DFT results

Compound  Symmetry  Case  Functional  Remark  Result
ordered KI1.5Br0.5  C2/m, monoclinic  -  PBEsol+D3(BJ)  doubtful  m_h* (harmonic average over directions) 1.704 m_0
In2Al5P6As  R3m  -  rMS-RPBEl  -  m_h* (harmonic average over directions) 0.420 m_0
Cs2Hg2Br2I3Cl  Pm  -0.8% uniaxial strain along [001]  DFT-LDA  doubtful  m_h* (harmonic average over directions) 1.747 m_0
Al4B3P3As4  R3m, rhombohedral  uniaxial [0001] strain of +1.5%  AK13  -  m_h* (harmonic average over directions) 0.359 m_0
LiAgAlInS4  I-4  -  mBJ  -  m_h* (harmonic average over directions) 2.105 m_0
Al3GaBP5  Cm, monoclinic  uniaxial [001] strain of +1%  DFT (PBEsol)  -  m_h* (harmonic average over directions) 0.296 m_0; strain energy per atom 0.623 meV/atom; σ_uniaxial (tensile > 0) 1.113 GPa
ordered AgInS0.5Te1.5  C2, monoclinic  under 6 GPa  DFT (PBEsol)  doubtful  m_h* (harmonic average over directions) 0.403 m_0
KPF6  R-3  -  DFT (PBEsol)  -  m_h* (harmonic average over directions) 4.680 m_0
monoclinic ZrO2  P21/c, monoclinic  +2.25% [100]/[010] shear strain  HSE06 hybrid DFT  doubtful  m_h* (harmonic average over directions) 2.466 m_0
GeBi4S7  Cm  -  DFT-LDA  doubtful  m_h* (harmonic average over directions) 0.514 m_0
Ti2P2O9  P21/c, monoclinic  uniaxial [010] strain of -0.8%  DFT (PBEsol)  doubtful  m_h* (harmonic average over directions) 8.186 m_0
C2H12Ga2N2  P21/c, monoclinic  +2.25% [001]/[010] shear strain  r2SCAN+D3(BJ)  doubtful  m_h* (harmonic average over directions) 3.469 m_0
C8H18N2O4  C2/m, monoclinic  -  optB86b-vdW  doubtful  m_h* (harmonic average over directions) 3.985 m_0
RbSc2TlSe4  P-6m2  on the lattice of RbY2TlSe4  rMS-RPBEl  -  m_h* (harmonic average over directions) 0.757 m_0
K3SeO4F  I4/mcm  +2.25% shear strain between [100] and [001]  r2SCAN meta-GGA  doubtful  m_h* (harmonic average over directions) 3.031 m_0
C6H2I2N2O  P212121, orthorhombic  -  DFT-LDA  -  m_h* (harmonic average over directions) 1.754 m_0
MgTiCl6  P-3  -  r2SCAN meta-GGA  doubtful  m_h* (harmonic average over directions) 3.113 m_0
Mg2GeSiN4  I-42m  -  r2SCAN meta-GGA  -  m_h* (harmonic average over directions) 1.434 m_0
Mg3ZnN2O  P4/mmm, tetragonal  -  DFT (PBEsol)  doubtful  m_h* (harmonic average over directions) 1.167 m_0
In2Sc3GaN6  Pm, monoclinic  -  LMBJ  -  m_h* (harmonic average over directions) 0.559 m_0
AsOI  P-1, triclinic  -  AK13  doubtful  m_h* (harmonic average over directions) 1.585 m_0
Zr2Si5C7  R3m, rhombohedral  -  r2SCAN meta-GGA  -  m_h* (harmonic average over directions) 0.388 m_0
Rb2PtC6N6  P-31m, trigonal  -  r2SCAN meta-GGA  -  m_h* (harmonic average over directions) 4.753 m_0; Voigt–Reuss–Hill shear modulus 3.96 GPa; E_Hill 10.92 GPa; C11 19.07 GPa; C12 13.73 GPa
montroydite (HgO)  -  (010) plane strained biaxially by -2.4%  LMBJ  doubtful: the result may have an error that comes from the set-up or the analysis  m_h* (harmonic average over directions) 2.610 m_0
C12H8AuN5O3  C2  +0.75% biaxial strain in the (001) plane  rVV10  doubtful  m_h* (harmonic average over directions) 2.500 m_0
C3H6N8  P-1, triclinic  (001) plane strained biaxially by +1%  r2SCAN+D3(BJ)  doubtful  m_h* (harmonic average over directions) 2.932 m_0
Cs2K4I5Br  Amm2, orthorhombic  +5.4% [001]/[010] shear strain  PBEsol+D3(BJ)  -  m_h* (harmonic average over directions) 1.177 m_0
RbKCdO2  I4mm, tetragonal  (001) plane strained biaxially by -1.5%  DFT-LDA  -  m_h* (harmonic average over directions) 1.999 m_0
RuFeP4  P2/m, monoclinic  (001) plane strained biaxially by +2%  rMS-RPBEl  doubtful  m_h* (harmonic average over directions) 0.371 m_0
RbTl2TaSe4  I-42m, tetragonal  -  r2SCAN meta-GGA  -  m_h* (harmonic average over directions) 0.628 m_0; Voigt–Reuss–Hill shear modulus 5.79 GPa; E_Hill 15.79 GPa; C11 49.88 GPa; C12 8.03 GPa
ordered In0.4Al0.6As0.6Sb0.4  Imm2, orthorhombic  (001) plane strained biaxially by +1.5%  DFT (PBEsol)  -  m_h* (harmonic average over directions) 0.098 m_0; strain energy per atom 2.989 meV/atom; ⟨σ_∥⟩ (tension positive) 1.158 GPa
Sr2TiPbO6  R3, rhombohedral  constrained to the Sr2ZrPbO6 lattice  HLE17  doubtful  m_h* (harmonic average over directions) 2.813 m_0